Simulation summary

formula	space group	system	theory	remark	result
chalcopyrite silver indium ditelluride	-	point defect Fe_In, 1-in-10 replacement	mBEEF	-	M_tot per cell 5.001 μ_B; maximum local spin moment 3.575 μ_B
Bi2Ge3O9	P63/m, No. 176	point defect Sr_Bi, 1-in-4 replacement	LAK	-	M_tot per cell 1 μ_B; maximum local spin moment 0.187 μ_B
cadmium silicon diphosphide chalcopyrite	-	point defect Fe_Cd, 1-in-10 replacement	r2SCAN	-	M_tot per cell 4 μ_B; maximum local spin moment 3.288 μ_B
Al4P2AsSb	Amm2, No. 38	point defect V_P (q = 0), supercell size: 48 atoms	HSE06	doubtful	M_tot per cell 1 μ_B
TiSn2PtSe8	P3m1, No. 156	point defect V_Sn (q = 0) (site 2 of 2), supercell size: 36 atoms	BEEF-vdW	doubtful: the moment doesn't fit the electron count, so bands are partly filled on this k-mesh	M_tot per cell 1.126 μ_B; maximum local spin moment 0.135 μ_B
B-ditantalum pentoxide	C2/c, No. 15	point defect Ir_Ta, 12.5% Ir doping	PBEsol	-	M_tot per cell 2 μ_B; maximum local spin moment 0.804 μ_B
K3CoN6O12	Fm-3, No. 202	point defect V_K (q = 0) (site 1 of 2), supercell size: 44 atoms	PBEsol	-	M_tot per cell 1 μ_B; maximum local spin moment 0.042 μ_B
CdI2-type silicon(IV) sulfide	-	point defect Re_Si, 1-in-24 replacement	mBEEF	-	M_tot per cell 3.002 μ_B; maximum local spin moment 2.198 μ_B
MnCo5Al4	P4/mmm, No. 123	point defect V_Al (q = 0) (site 2 of 2), supercell size: 40 atoms	PBEsol	doubtful	M_tot per cell 16.52 μ_B
Si5Ge7N16	P1, No. 1	point defect V_N (q = 0) (site 14 of 16), supercell size: 28 atoms	PBEsol	doubtful	M_tot per cell 0.498 μ_B; maximum local spin moment 0.117 μ_B
cubic indium mononitride	-	point defect Cr_In, 1-in-16 replacement	SOGGA	doubtful: the moment doesn't fit the electron count, so bands are partly filled on this k-mesh	M_tot per cell 2.037 μ_B; maximum local spin moment 1.801 μ_B
InGaAlSb3	P2, No. 3	point defect Ti_In, 1-in-4 replacement	PBEsol	-	M_tot per cell 1 μ_B; maximum local spin moment 0.804 μ_B
2H-tungsten(IV) telluride	P63/mmc, No. 194	point defect Al_W, 1-in-8 replacement	PBEsol	doubtful: the moment doesn't fit the electron count, so bands are partly filled on this k-mesh	M_tot per cell 0.715 μ_B; maximum local spin moment 0.188 μ_B
copper(I) tetracyanoborate	P-43m, No. 215	point defect Zn_C, 1-in-16 replacement	PBEsol	-	M_tot per cell 2 μ_B; maximum local spin moment 1.022 μ_B
palmierite-type barium orthovanadate	-	point defect Er_V, 1-in-8 replacement	PBEsol	-	M_tot per cell 5 μ_B; maximum local spin moment 3.120 μ_B
L12 Pt3Sn	Pm-3m	Ni substituting for Sn, 1 in 8	r2SCAN+rVV10	doubtful	M_tot per cell 2.315 μ_B